Calculated properties

Compound, Space group, Case, Method, Remark, Result
zinc-blende SiGe, F-43m, "interstitial Ge, an ordered alloy, net spin 0 μB at charge +2 and 1 μB at charge +1", HSE06 hybrid DFT, one charge is never the lowest (negative U); such energies were too low in their lab check, vertical emission energy if radiative (electron capture at charge +2) 0.21 eV; vertical photoionization energy (electron release from charge +1) 0.38 eV; vertical emission energy if radiative (hole capture at charge +1) 0.71 eV; vertical photoionization energy (hole release from charge +2) 0.88 eV
monoclinic HfO2, P2_1/c, "magnesium on the hafnium site (MgHf), total magnetic moment 1 μB for q = +1 and 0 μB for q = 0", r2SCAN meta-GGA, the same atoms are lower as another defect; such energies were too low in their lab check, vertical emission energy if radiative (electron capture at charge +1) 3.30 eV
low quartz (SiO2), -, "iron on the silicon site (FeSi), total magnetization (μB): 4 for q = 0, 5 for q = -1, metastable minimum for q = -1", DD-r2SCAN, such values missed their lab check, vertical emission energy if radiative (electron capture at charge 0) 6.20 eV; vertical photoionization energy (electron release from charge -1) 8.66 eV; vertical emission energy if radiative (hole capture at charge -1) 1.92 eV; vertical photoionization energy (hole release from charge 0) 4.38 eV
monoclinic ZrO2, -, "tellurium on the oxygen site (TeO), on O bonded to 4 Zr at 2.21 Å on average, magnetization 1 μB per cell at charge +5 and 0 μB per cell at charge +4, not the lowest-energy form at charge +5", HSE06 hybrid DFT, it has rearranged away from the named sites; one charge is never the lowest (negative U); an unsure charge correction; such energies were too low in their lab check, vertical emission energy if radiative (electron capture at charge +5) 3.37 eV
c-Si, -, "vacancy (VSi), total magnetic moment 1 μB for q = +1 and 0 μB for q = 0", r2SCAN meta-GGA, "the spin is unsure; a lower electronic state was found; may be wrong, to judge by measurements; such energies were too low in their lab check", vertical emission energy if radiative (electron capture at charge +1) 0.40 eV; vertical photoionization energy (hole release from charge +1) 0.38 eV
alpha-Al2O3, -, "oxygen-site vacancy (VO), total magnetic moment 0 μB for q = +2 and 1 μB for q = +1", HISS, such values missed their lab check, vertical emission energy if radiative (electron capture at charge +2) 3.61 eV; vertical photoionization energy (electron release from charge +1) 6.92 eV; vertical emission energy if radiative (hole capture at charge +1) 2.53 eV; vertical photoionization energy (hole release from charge +2) 5.83 eV
α-GaN, -, "osmium on the gallium site (OsGa), total magnetic moment 2 μB for q = +3 and 1 μB for q = +2", HSE06 hybrid DFT, such energies were too low in their lab check, vertical emission energy if radiative (electron capture at charge +3) 2.28 eV; vertical photoionization energy (hole release from charge +3) 0.93 eV
4H-SiC, -, "carbon-hydrogen pair (C_Si–H_i), at a cubic (k) Si lattice site, total spin moment 1 μB in the 0 charge state and 0 μB in the -1 charge state", DD-r2SCAN, such values missed their lab check, vertical emission energy if radiative (electron capture at charge 0) 0.19 eV; vertical photoionization energy (electron release from charge -1) 1.54 eV; vertical emission energy if radiative (hole capture at charge -1) 1.96 eV; vertical photoionization energy (hole release from charge 0) 3.31 eV
β-Si3N4, -, "gold on the silicon site (AuSi), total magnetization (μB): 0 for q = -1, 1 for q = -2, metastable minimum for q = -2", HISS, the spin is unsure; a lower electronic state was found; such values missed their lab check, vertical emission energy if radiative (electron capture at charge -1) 3.16 eV; vertical photoionization energy (electron release from charge -2) 4.88 eV; vertical emission energy if radiative (hole capture at charge -2) 1.74 eV; vertical photoionization energy (hole release from charge -1) 3.47 eV
bixbyite In2O3, -, "vacancy-hydrogen pair (V_O–H_i), total magnetic moment 0 μB for q = +3 and 1 μB for q = +2", r2SCAN meta-GGA, one charge is never the lowest (negative U); the pair isn't bound at some charges; the host also self-traps holes; such energies were too low in their lab check, vertical emission energy if radiative (hole capture at charge +2) 1.02 eV
HfZrO4, Pc, "tungsten on the hafnium site (WHf), total magnetic moment 3 μB for q = -1 and 2 μB for q = -2", r2SCAN meta-GGA, one charge is never the lowest (negative U); the host also self-traps holes; such energies were too low in their lab check, vertical emission energy if radiative (hole capture at charge -2) 2.98 eV
beta-Ga2O3, -, "chromium on the gallium site (CrGa), on Ga bonded to 4 O at 1.84 Å on average, magnetization 1 μB per cell at charge +2 and 2 μB per cell at charge +1, not the lowest-energy form at charge +1", DD-r2SCAN, the host also self-traps holes; such values missed their lab check, vertical emission energy if radiative (hole capture at charge +1) 0.15 eV; vertical photoionization energy (hole release from charge +2) 2.64 eV
wurtzite AlN, P63mc, "C on N's site, net spin 0 μB at charge +3 and 1 μB at charge +2", HISS, one charge is never the lowest (negative U); a lower electronic state was found; the spin is unsure; such values missed their lab check, vertical emission energy if radiative (electron capture at charge +3) 4.14 eV; vertical photoionization energy (hole release from charge +3) 2.48 eV
ZB InP, -, "iridium on the indium site (IrIn), total magnetic moment 2 μB for q = 0 and 3 μB for q = -1", HISS, the spin is unsure; such values missed their lab check, vertical emission energy if radiative (electron capture at charge 0) 0.43 eV; vertical photoionization energy (electron release from charge -1) 0.84 eV; vertical emission energy if radiative (hole capture at charge -1) 0.89 eV; vertical photoionization energy (hole release from charge 0) 1.30 eV